PBEsol run on CuInY in I4mm, #107 finished: bulk modulus B0 = 74 GPa